compound	symmetry	case	theory	remark	classical capture barrier from the configuration-coordinate curves (hole capture at charge 0) [eV]	Marcus capture barrier (hole capture at charge 0) [eV]
Si2N2O	Cmc21	Sb on Si's site, net spin 0 μB at charge +1 and 1 μB at charge 0	r²SCAN	such barriers missed their lab check, and real ones can be far lower	0.15	0.09